DFT results

With PBE, we obtain for cubic LaNaSe₂ (#227) a volume of 29.1 Å³/atom.